Simulation summary

formula  system  theory  remark  result
cleavage of the Si–O bond by aqueous OH⁻ in the Si(OH)F2-OSiH3 cluster model of SiO2  3 extra explicit H2O, [etchant] = 1 M, associative alternative to the lowest pathway found  ωB97M-V/C-PCM//B3LYP-D4  this method missed its lab check  Gibbs free energy barrier at 25 °C (largest rise from the reactants or any preceding minimum) 56.4 kJ/mol
aqueous cleavage of the Ge-H bond of GeH(GeH3)2-H (a cluster model of germanium) by HF2⁻ with NH4⁺  direct mechanism with no adduct intermediate, 3 additional explicit waters, preformed etchant complex at 1 mol/L  r²SCAN-D4/SMD//B3LYP-D4  this method missed its lab check; ωB97M-V's barriers for Ge and SiGe are far above those from measured etch rates  Gibbs free energy barrier at 25 °C (largest rise from the reactants or any preceding minimum) 120.2 kJ/mol; decadic logarithm of the Eyring–Polanyi rate per bond in s⁻¹ at 25 °C with the pre-formed etchant complex at 1 mol dm⁻³ -8.3
attack of water that breaks the Si–Si bond of the SiGe cluster model Si(GeH3)2(OH)-SiH3 in the aqueous phase  +3 explicit H2O, pure H2O, associative, not the lowest path found  ωB97M-V/SMD//B3LYP-D4  this method missed its lab check  Gibbs free energy barrier at 25 °C (largest rise from the reactants or any preceding minimum) 110.3 kJ/mol
the aqueous cleavage of the Si-N bond of Si(NH2)(OH)2-NH2 (a cluster model of silicon nitride) by H3PO4  3 further explicit waters, etchant at 1 mol/L, an alternative to the lowest path found, associative path  r²SCAN-D4/SMD//B3LYP-D4  this method missed its lab check; ωB97M-V's Si-N barriers are far below those from measured etch rates  Gibbs free energy barrier at 25 °C (largest rise from the reactants or any preceding minimum) 35.8 kJ/mol
aqueous cleavage of the Si-N bond of Si(NHSiH3)3-NH2 (a cluster model of silicon nitride) by NH2OH (by its O)  3 additional explicit H₂O, etchant at 1 mol L⁻¹, associative reaction path  ωB97M-V/SMD//B3LYP-D4  this method missed its lab check; ωB97M-V's Si-N barriers are far below those from measured etch rates  Gibbs free energy barrier at 25 °C (largest rise from the reactants or any preceding minimum) 72.1 kJ/mol; common logarithm of the transition-state theory (TST) rate per bond per second in 1 molar etchant at 25 °C 0.2; log10 of the dilute-limit bimolecular TST rate constant per bond in M⁻¹ s⁻¹ at 25 °C 0.2
the aqueous cleavage of the Si-N bond of Si(NHSiH3)2F-NHSiH3 (a cluster model of silicon nitride) by water (helped by HF)  3 further explicit waters, etchant at 1 mol/L, an alternative to the lowest path found, associative path  PBE0-D3(BJ)/SMD//B3LYP-D4  this method missed its lab check; ωB97M-V's Si-N barriers are far below those from measured etch rates  Gibbs free energy barrier at 25 °C (largest rise from the reactants or any preceding minimum) 60.8 kJ/mol
F⁻-induced Si–O bond scission in the SiO2 model cluster Si(OH)3-OSi(OH)3 in water  1 further explicit water, etchant at 1 mol/L, associative path  LC-ωPBE-D3(BJ)/SMD//B3LYP-D4  this method missed its lab check; with so few waters the separated reactants lie too high, so the etchant seems too reactive  Gibbs free energy barrier at 25 °C (largest rise from the reactants or any preceding minimum) 52.0 kJ/mol; common logarithm of the transition-state theory (TST) rate per bond per second in 1 molar etchant at 25 °C 3.7
the aqueous cleavage of the Ge-H bond of GeH(GeH3)2-H (a cluster model of germanium) by HF with acetic acid  3 further explicit waters, etchant at 1 mol/L, its parts already together, direct path with no adduct  r²SCAN-D4/SMD//B3LYP-D4  this method missed its lab check; ωB97M-V's barriers for Ge and SiGe are far above those from measured etch rates  Gibbs free energy barrier at 25 °C (largest rise from the reactants or any preceding minimum) 118.6 kJ/mol; decadic logarithm of the Eyring–Polanyi rate per bond in s⁻¹ at 25 °C with the pre-formed etchant complex at 1 mol dm⁻³ -8.0
breaking of the Ge-H bond by aqueous OH⁻ in germanium modeled as the cluster GeH(GeH3)2-H  1 further explicit water, etchant at 1 mol/L, an alternative to the lowest path found, direct path with no adduct  r²SCAN-D4/SMD//B3LYP-D4  this method missed its lab check; with so few waters the separated reactants lie too high, so the etchant seems too reactive; ωB97M-V's barriers for Ge and SiGe are far above those from measured etch rates  Gibbs free energy barrier at 25 °C (largest rise from the reactants or any preceding minimum) 98.7 kJ/mol
the aqueous cleavage of the Ge-O bond of GeH2(GeH3)-OH (a cluster model of germanium) by F⁻  3 further explicit waters, etchant at 1 mol/L, an alternative to the lowest path found, associative path  ωB97M-V/SMD//B3LYP-D4  this method missed its lab check; rough, as a constrained structure stands in for a saddle  Gibbs free energy barrier at 25 °C (largest rise from the reactants or any preceding minimum) 86.2 kJ/mol
oxidation of the Ge–Si bond in GeH2(SiH3)-SiH3 (a cluster model of SiGe) by aqueous H2O2 in the presence of HCl  +3 explicit H2O, [preassociated etchant] = 1 M, one-step oxidation  ωB97M-V/SMD//B3LYP-D4  this method missed its lab check; ωB97M-V's barriers for Ge and SiGe are far above those from measured etch rates  Gibbs free energy barrier at 25 °C (largest rise from the reactants or any preceding minimum) 140.6 kJ/mol; decadic logarithm of the Eyring–Polanyi rate per bond in s⁻¹ at 25 °C with the pre-formed etchant complex at 1 mol dm⁻³ -11.8
the aqueous cleavage of the Si-C bond of Si(OH)3-C2H5 (a cluster model of a low-k film, as made or after a plasma) by OH⁻  3 further explicit waters, etchant at 1 mol/L, associative path  ωB97M-V/SMD//B3LYP-D4  this method missed its lab check  Gibbs free energy barrier at 25 °C (largest rise from the reactants or any preceding minimum) 137.4 kJ/mol; common logarithm of the transition-state theory (TST) rate per bond per second in 1 molar etchant at 25 °C -11.3; log10 of the dilute-limit bimolecular TST rate constant per bond in M⁻¹ s⁻¹ at 25 °C -11.0
the aqueous cleavage of the Si-O bond of Si(OSiH3)(OH)2-OSiH3 (a cluster model of SiO2) by HF with H3O⁺  3 further explicit waters, etchant at 1 mol/L, its parts already together, associative path  ωB97M-V/SMD//B3LYP-D4  this method missed its lab check  Gibbs free energy barrier at 25 °C (largest rise from the reactants or any preceding minimum) 67.7 kJ/mol; decadic logarithm of the Eyring–Polanyi rate per bond in s⁻¹ at 25 °C with the pre-formed etchant complex at 1 mol dm⁻³ 0.9
hydrolytic cleavage of the Ge-Ge bond of Ge(GeH3)3-GeH3 in liquid water (cluster model for Ge)  in pure water, 3 extra waters treated explicitly, direct reaction without adduct formation, not the most favorable pathway found  ωB97M-V/C-PCM//B3LYP-D4  this method missed its lab check; ωB97M-V's barriers for Ge and SiGe are far above those from measured etch rates  Gibbs free energy barrier at 25 °C (largest rise from the reactants or any preceding minimum) 211.1 kJ/mol
breaking of the silicon–silicon bond in Si(SiH3)(SnH3)(OH)-SiH3 (a molecular model of SiGeSn) by the F⁻ ion in water  3 additional explicit H₂O, etchant at 1 mol L⁻¹, associative reaction path  PBE0-D3(BJ)/SMD//B3LYP-D4  this method missed its lab check  Gibbs free energy barrier at 25 °C (largest rise from the reactants or any preceding minimum) 77.9 kJ/mol; common logarithm of the transition-state theory (TST) rate per bond per second in 1 molar etchant at 25 °C -0.9
Si–O bond cleavage in Si(OH)3-OGa(OH)2(H2O) (gallium silicate cluster model) by H3PO4 in aqueous solution  3 extra explicit H2O, [etchant] = 1 M, associative alternative to the lowest pathway found  ωB97M-V/C-PCM//B3LYP-D4  this method missed its lab check; the metal has fewer neighbors than in many solids, so may react far more easily than its film; the metal may hold too few waters; forms with a further bridge, which can be much lower, were left out  Gibbs free energy barrier at 25 °C (largest rise from the reactants or any preceding minimum) 73.1 kJ/mol
the aqueous cleavage of the Si-N bond of Si(NH2)2(OH)-NHSiH3 (a cluster model of silicon nitride) by acid hydrolysis with H3O⁺  no further explicit waters, etchant at 1 mol/L, an alternative to the lowest path found, associative path  ωB97M-V/C-PCM//B3LYP-D4  this method missed its lab check; with so few waters the separated reactants lie too high, so the etchant seems too reactive; ωB97M-V's Si-N barriers are far below those from measured etch rates  Gibbs free energy barrier at 25 °C (largest rise from the reactants or any preceding minimum) 128.3 kJ/mol
the aqueous cleavage of the Hf-N bond of Hf(NH2)3-NHHf(NH2)3 (a cluster model of a nitrogen-rich nitride of Hf) by HCl  3 further explicit waters, etchant at 1 mol/L, its parts already together, a path on which the metal first binds the new group  LC-ωPBE-D3(BJ)/SMD//B3LYP-D4  this method missed its lab check; rough, as its top isn't a saddle; the metal has fewer neighbors than in many solids, so may react far more easily than its film; the metal may hold too few waters; ωB97M-V's barriers on metals are below measured ones; forms with a further bridge, which can be much lower, were left out  Gibbs free energy barrier at 25 °C (largest rise from the reactants or any preceding minimum) 61.6 kJ/mol; decadic logarithm of the Eyring–Polanyi rate per bond in s⁻¹ at 25 °C with the pre-formed etchant complex at 1 mol dm⁻³ 2.0
aqueous cleavage of the Si-O bond of SiF3-OB(OH)3⁻ (a cluster model of borosilicate glass) by water (helped by H3PO4)  3 additional explicit H₂O, etchant at 1 mol L⁻¹, associative reaction path  ωB97M-V/C-PCM//B3LYP-D4  this method missed its lab check  Gibbs free energy barrier at 25 °C (largest rise from the reactants or any preceding minimum) 32.1 kJ/mol; common logarithm of the transition-state theory (TST) rate per bond per second in 1 molar etchant at 25 °C 7.2
oxidative attack of aqueous HO2⁻ on the Si–Ge bond of the SiH2(OH)–Ge(SiH3)3 cluster model of SiGe  stepwise oxidation mechanism, 3 additional explicit waters, etchant concentration 1 mol/L  PBE0-D3(BJ)/SMD//B3LYP-D4  this method missed its lab check; ωB97M-V's barriers for Ge and SiGe are far above those from measured etch rates  Gibbs free energy barrier at 25 °C (largest rise from the reactants or any preceding minimum) 41.3 kJ/mol; common logarithm of the transition-state theory (TST) rate per bond per second in 1 molar etchant at 25 °C 5.6
aqueous cleavage of the P-O bond of [PH(O)(OH)-OPH(O)2]⁻ by water  direct mechanism in pure water, no adduct, 3 extra explicit H2O  LC-ωPBE-D3(BJ)/SMD//B3LYP-D4  this method missed its lab check  Gibbs free energy barrier at 25 °C (largest rise from the reactants or any preceding minimum) 101.2 kJ/mol; log10 k (Eyring, per bond, k in s⁻¹, 25 °C, pure water) -4.9
cleavage of the Ge–S bond by aqueous OH⁻ in the GeH2(OH)-SGeH3 cluster model of GeS2  3 additional explicit H₂O, etchant at 1 mol L⁻¹, associative reaction path  r²SCAN-D4/SMD//B3LYP-D4  this method missed its lab check  Gibbs free energy barrier at 25 °C (largest rise from the reactants or any preceding minimum) 43.8 kJ/mol; common logarithm of the transition-state theory (TST) rate per bond per second in 1 molar etchant at 25 °C 5.1
the aqueous cleavage of the Sn-O bond of Sn(OH)3-OSn(OH)3 (a cluster model of SnO2) by HBr  3 further explicit waters, etchant at 1 mol/L, its parts already together, a path on which the metal first binds the new group  LC-ωPBE-D3(BJ)/SMD//B3LYP-D4  this method missed its lab check; the metal has fewer neighbors than in many solids, so may react far more easily than its film; the metal may hold too few waters; ωB97M-V's barriers on metals are below measured ones; forms with a further bridge, which can be much lower, were left out  Gibbs free energy barrier at 25 °C (largest rise from the reactants or any preceding minimum) 50.2 kJ/mol; decadic logarithm of the Eyring–Polanyi rate per bond in s⁻¹ at 25 °C with the pre-formed etchant complex at 1 mol dm⁻³ 4.0
aqueous-phase H3PO4 attack cleaving the Zr–N linkage of the Zr(OH)3-NH2 cluster representing an oxidized zirconium nitride surface  3 additional explicit waters, etchant concentration 1 mol L⁻¹, via initial coordination of the entering ligand to the metal, not the lowest route located  LC-ωPBE-D3(BJ)/SMD//B3LYP-D4  this method missed its lab check; rough, as a constrained structure stands in for a saddle; the metal has fewer neighbors than in many solids, so may react far more easily than its film; the metal may hold too few waters; ωB97M-V's barriers on metals are below measured ones  Gibbs free energy barrier at 25 °C (largest rise from the reactants or any preceding minimum) 47.9 kJ/mol
Ge-Si bond oxidation in SiGe (modeled as a Ge(SiH3)2F-SiH3 cluster) by peracetic acid (PAA) in aqueous solution  stepwise oxidation mechanism, 3 additional explicit waters, etchant concentration 1 mol/L  LC-ωPBE-D3(BJ)/SMD//B3LYP-D4  this method missed its lab check; ωB97M-V's barriers for Ge and SiGe are far above those from measured etch rates  Gibbs free energy barrier at 25 °C (largest rise from the reactants or any preceding minimum) 103.6 kJ/mol; common logarithm of the transition-state theory (TST) rate per bond per second in 1 molar etchant at 25 °C -5.4
aqueous-phase Si–N bond scission by HF + H3O⁺ in the SiCN model cluster Si(NH2)3-N(CH3)2  extra explicit H2O: 3, etchant: 1 mol/L, preassociated, mechanism: associative, path: alternative to lowest found  ωB97M-V/SMD//B3LYP-D4  this method missed its lab check; ωB97M-V's Si-N barriers are far below those from measured etch rates  Gibbs free energy barrier at 25 °C (largest rise from the reactants or any preceding minimum) 42.7 kJ/mol
F⁻-promoted Si–O bond hydrolysis of the SiO2 cluster model Si(OSiH3)2(OH)-OSiH3 in water  3 extra explicit H2O, [etchant] = 1 M, associative alternative to the lowest pathway found  LC-ωPBE-D3(BJ)/SMD//B3LYP-D4  this method missed its lab check  Gibbs free energy barrier at 25 °C (largest rise from the reactants or any preceding minimum) 80.6 kJ/mol
H3O⁺-assisted hydrolysis of Sn(OH)3–OSn(OH)3 (a cluster mimicking SnO2) at the Sn–O bond in water  no further explicit waters, etchant at 1 mol/L, hydrolysis  ωB97M-V/SMD//B3LYP-D4  this method missed its lab check; the metal has fewer neighbors than in many solids, so may react far more easily than its film; the metal may hold too few waters; with so few waters the separated reactants lie too high, so the etchant seems too reactive; ωB97M-V's barriers on metals are below measured ones; forms with a further bridge, which can be much lower, were left out  Gibbs free energy barrier at 25 °C (largest rise from the reactants or any preceding minimum) 50.7 kJ/mol; common logarithm of the transition-state theory (TST) rate per bond per second in 1 molar etchant at 25 °C 3.9
cleavage of the Si–Ge bond by aqueous HF2⁻ in the Si(GeH3)2(OH)-GeH3 cluster model of SiGe  3 additional explicit H₂O, etchant at 1 mol L⁻¹, associative reaction path  ωB97M-V/SMD//B3LYP-D4  this method missed its lab check; ωB97M-V's barriers for Ge and SiGe are far above those from measured etch rates  Gibbs free energy barrier at 25 °C (largest rise from the reactants or any preceding minimum) 66.0 kJ/mol; common logarithm of the transition-state theory (TST) rate per bond per second in 1 molar etchant at 25 °C 1.2; log10 of the dilute-limit bimolecular TST rate constant per bond in M⁻¹ s⁻¹ at 25 °C 1.2
the aqueous cleavage of the Si-O bond of Si(NH2)(OH)2-OSiH3 (a cluster model of silicon oxynitride) by HF with H3O⁺  3 further explicit waters, etchant at 1 mol/L, its parts already together, associative path  ωB97M-V/SMD//B3LYP-D4  this method missed its lab check; probably overstates the barrier, as another protonated group would leave first  Gibbs free energy barrier at 25 °C (largest rise from the reactants or any preceding minimum) 44.2 kJ/mol; decadic logarithm of the Eyring–Polanyi rate per bond in s⁻¹ at 25 °C with the pre-formed etchant complex at 1 mol dm⁻³ 5.1
wet-etch step in which HF in water breaks the Ge-Cl bond of Ge(OH)3-Cl  3 additional explicit H₂O, etchant at 1 mol L⁻¹, associative reaction path  ωB97M-V/SMD//B3LYP-D4  this method missed its lab check  Gibbs free energy barrier at 25 °C (largest rise from the reactants or any preceding minimum) 32.8 kJ/mol; common logarithm of the transition-state theory (TST) rate per bond per second in 1 molar etchant at 25 °C 7.0; log10 of the dilute-limit bimolecular TST rate constant per bond in M⁻¹ s⁻¹ at 25 °C 7.0
reaction of OH⁻ with the cyclic Si(OH)2O(SiH2O) cluster in water (strained SiO2 model, breaking the Si–O bond of Si(OH)2-O)  3 extra explicit H2O, [etchant] = 1 M, associative alternative to the lowest pathway found  LC-ωPBE-D3(BJ)/SMD//B3LYP-D4  this method missed its lab check  Gibbs free energy barrier at 25 °C (largest rise from the reactants or any preceding minimum) 40.3 kJ/mol